| Compound | Case | Theory | Remark | Result |
|---|---|---|---|---|
| Σ33 (441)[1-10] symmetric tilt grain boundary in fcc Ag | - | r2SCAN | a lower structure may exist; may depend on the cell's size | shortest Ag–Ag interatomic distance 2.73 Å |
| Ag at the Σ3(112)[1$\bar{1}$0] symmetric tilt GB in fcc Cu | on Cu sites, solute coverage 6.39 atoms/nm² | r2SCAN | the solute changed the boundary's structure | shortest Ag–Ag interatomic distance 2.53 Å; minimum Ag-Cu distance 2.54 Å; Bader charge of the Ag solute -0.06 e; grain boundary expansion relative to the clean boundary, measured along the boundary normal 0.29 Å |